formula; functional; remark; result
film of olivine-type BeAl2O4(100) on high-temperature BaSiO3(001); r2SCAN+rVV10 with HSE06 band edges; -; "valence band lineup (BeAl2O4 measured from BaSiO3) 0.172 eV; conduction band lineup (BeAl2O4 measured from BaSiO3) 2.12 eV"
Fm-3m CaO(100) on Fd-3m Si(100); r2SCAN+rVV10 with HSE06 band edges; -; "valence band lineup (CaO measured from Si) -3.29 eV; conduction band lineup (CaO measured from Si) 0.905 eV"
film of cubic ThO2(111) on rhombohedral YOF(0001); r2SCAN+rVV10 with HSE06 band edges; -; "valence band lineup (ThO2 measured from YOF) -0.226 eV; conduction band lineup (ThO2 measured from YOF) -0.854 eV"
film of spinel MgSc2S4(100) on rhombohedral RbLaO2(10-14); r2SCAN+rVV10 with HSE06 band edges; -; "valence band lineup (MgSc2S4 measured from RbLaO2) -1.16 eV; conduction band lineup (MgSc2S4 measured from RbLaO2) -3.30 eV"
film of tetragonal MgF2(100) on trirutile-type MgTa2O6(100); r2SCAN+rVV10 with HSE06 band edges; -; "valence band lineup (MgF2 measured from MgTa2O6) -2.46 eV; conduction band lineup (MgF2 measured from MgTa2O6) 2.73 eV"
film of cubic SrF2(110) on orthorhombic perovskite YScO3(001); r2SCAN+rVV10 with HSE06 band edges; -; "valence band lineup (SrF2 measured from YScO3) -3.84 eV; conduction band lineup (SrF2 measured from YScO3) -1.07 eV"
film of orthorhombic CaSO4(010) on hexagonal CdS(11-20); r2SCAN+rVV10 with HSE06 band edges; -; "valence band lineup (CaSO4 measured from CdS) -2.26 eV; conduction band lineup (CaSO4 measured from CdS) 3.76 eV"
F-43m ZnS(110) on R-3m GeSb2Te4(0001); r2SCAN+rVV10 with HSE06 band edges; -; "valence band lineup (ZnS measured from GeSb2Te4) -1.88 eV; conduction band lineup (ZnS measured from GeSb2Te4) 1.30 eV"
film of cubic NaBr(100) on tetragonal BaS3(100); r2SCAN+rVV10 with HSE06 band edges; -; "valence band lineup (NaBr measured from BaS3) -1.45 eV; conduction band lineup (NaBr measured from BaS3) 1.44 eV"
film of rhombohedral ScAlCO(01-12) on cubic RuSi(100); r2SCAN+rVV10 with HSE06 band edges; -; "valence band lineup (ScAlCO measured from RuSi) 0.133 eV; conduction band lineup (ScAlCO measured from RuSi) 0.605 eV"
film of cubic CdS(110) on orthorhombic perovskite KNbO3(010); r2SCAN+rVV10 with HSE06 band edges; -; "valence band lineup (CdS measured from KNbO3) 1.43 eV; conduction band lineup (CdS measured from KNbO3) 0.250 eV"
film of trigonal GeO2(10-11) on trigonal GaPO4(10-12); r2SCAN+rVV10 with HSE06 band edges; -; "valence band lineup (GeO2 measured from GaPO4) -0.00326 eV; conduction band lineup (GeO2 measured from GaPO4) -1.28 eV"
Fm-3m NaBr(110) on P63/mmc SrAgP(10-10); r2SCAN+rVV10 with HSE06 band edges; -; "valence band lineup (NaBr measured from SrAgP) -3.82 eV; conduction band lineup (NaBr measured from SrAgP) 0.574 eV"
Fm-3m KBr(100) on P212121 Rb2S5(001); r2SCAN+rVV10 with HSE06 band edges; -; "valence band lineup (KBr measured from Rb2S5) -1.39 eV; conduction band lineup (KBr measured from Rb2S5) 1.37 eV"
film of monoclinic InGa3N4(010) [wurtzite (11-20)] on rhombohedral La4Ti3O12(10-14); r2SCAN+rVV10 with HSE06 band edges; -; "valence band lineup (InGa3N4 measured from La4Ti3O12) 2.18 eV; conduction band lineup (InGa3N4 measured from La4Ti3O12) -0.124 eV"
Fm-3m NaCl(110) on Fd-3m CoAl2O4(110), fit 2; r2SCAN+rVV10 with HSE06 band edges; -; "valence band lineup (NaCl measured from CoAl2O4) -2.64 eV; conduction band lineup (NaCl measured from CoAl2O4) -1.04 eV"
film of orthorhombic perovskite YScO3(001) on trigonal BaMg2Sb2(10-11); r2SCAN+rVV10 with HSE06 band edges; -; "valence band lineup (YScO3 measured from BaMg2Sb2) -2.95 eV; conduction band lineup (YScO3 measured from BaMg2Sb2) 2.19 eV"
film of orthorhombic CaZrO3(001) on tetragonal SnO2(100); r2SCAN+rVV10 with HSE06 band edges; -; "valence band lineup (CaZrO3 measured from SnO2) -0.340 eV; conduction band lineup (CaZrO3 measured from SnO2) 2.44 eV"
P63mc AlN(10-10) on F-43m BP(100); r2SCAN+rVV10 with HSE06 band edges; -; "valence band lineup (AlN measured from BP) -2.18 eV; conduction band lineup (AlN measured from BP) 1.51 eV"
film of tetragonal MgF2(100) on cubic AlP(110); r2SCAN+rVV10 with HSE06 band edges; -; "valence band lineup (MgF2 measured from AlP) -5.89 eV; conduction band lineup (MgF2 measured from AlP) 1.47 eV"
film of cubic SrF2(110) on tetragonal ZnSnP2(110); r2SCAN+rVV10 with HSE06 band edges; -; "valence band lineup (SrF2 measured from ZnSnP2) -5.10 eV; conduction band lineup (SrF2 measured from ZnSnP2) 2.25 eV"
film of sulvanite-type Cu3VSe4(100) on matlockite-type NdOCl(001); r2SCAN+rVV10 with HSE06 band edges; 4f levels left out; "valence band lineup (Cu3VSe4 measured from NdOCl) 2.64 eV; conduction band lineup (Cu3VSe4 measured from NdOCl) -1.60 eV"
film of cubic SrTiO3(100) on mullite-type Bi2Al4O9(001), coincidence cell 2; r2SCAN+rVV10 with HSE06 band edges; -; "valence band lineup (SrTiO3 measured from Bi2Al4O9) -0.0903 eV; conduction band lineup (SrTiO3 measured from Bi2Al4O9) -0.614 eV"
film of cubic ZnS(100) on tetragonal Cu2CdSnS4(001), coincidence cell 2; r2SCAN+rVV10 with HSE06 band edges; -; "valence band lineup (ZnS measured from Cu2CdSnS4) -0.167 eV; conduction band lineup (ZnS measured from Cu2CdSnS4) 2.17 eV"